Simulation summary

According to r²SCAN molecular dynamics, the recoil ejection of O from the surface of initially bare Ru(0001), then modified (added O: 5.3 per nm²) (kick along the outward normal to the O atom, which has 3 O-Ru bonds to the surface and is outermost, 0.76 nm² cell at 0 K, one trajectory after a recoil of 5.67 eV) has a greatest force pulling the O back of 4.77 eV/Å, a rise of the O at the greatest force of 0.71 Å, an angle of its flight from the normal (as the O comes clear) of 2 degrees, a kinetic energy of its lateral motion (as the O comes clear) of 0.00 eV, a kinetic energy of the slab (as the O comes clear) of 0.12 eV and a largest displacement in the slab (as the O comes clear) of 0.12 Å. According to r²SCAN molecular dynamics, the recoil ejection of O from the surface of O-modified TiN(100) (16.8 O nm⁻² added to the bare surface) (outward normal impulse on the oxygen atom, bound to the surface via 2 titanium neighbors and recessed 3.24 Å from the highest atom, recoil energy 10.56 eV, one trajectory in a 0.71 nm² cell at 0 K) has a greatest force pulling the O back of 5.61 eV/Å, a rise of the O at the greatest force of 1.07 Å, an angle of its flight from the normal (as the O comes clear) of 15 degrees, a kinetic energy of its lateral motion (as the O comes clear) of 0.07 eV, a kinetic energy of the slab (as the O comes clear) of 0.98 eV and a largest displacement in the slab (as the O comes clear) of 0.86 Å.